Calculated properties

| crystal | symmetry | theory | net moment [μB/atom] |
|---|---|---|---|
| RaBaTi$_{2}$Si$_{3}$O$_{12}$ | P2$_{1}$3, No. 198 | r2SCAN meta-GGA | 0.00 |
| MgHg$_{2}$CdS$_{4}$ | I-42m, No. 121 | r²SCAN+rVV10 | 0.00 |
| SrCu$_{2}$Si$_{2}$ | I4/mmm, No. 139 | DFT (PBEsol) | 0.00 |
| RbRhSnO$_{4}$ | P2$_{1}$/m, No. 11 | r2SCAN meta-GGA | 0.00 |
| Mn$_{2}$IrAu | P4/mmm, No. 123 | r2SCAN meta-GGA | 0.00 |
| Li$_{2}$O | P4$_{2}$/mnm, No. 136 | r2SCAN meta-GGA | 0.00 |
| SrNi$_{4}$B | P6/mmm, No. 191 | r2SCAN meta-GGA | 0.00 |
| MnRh$_{3}$IrGa$_{3}$ | Fd-3m, No. 227 | r2SCAN meta-GGA | 0.58 |
| Cd$_{2}$AlAsCl$_{4}$ | I4$_{1}$/a, No. 88 | r²SCAN+rVV10 | 0.00 |
| MoTeO$_{6}$ | P2$_{1}$/c, No. 14 | r2SCAN meta-GGA | 0.00 |
| KSc$_{2}$Os | P4/nmm, No. 129 | r2SCAN meta-GGA | 0.00 |
| Zr2Ir | I4/mcm | r2SCAN meta-GGA | 0.00 |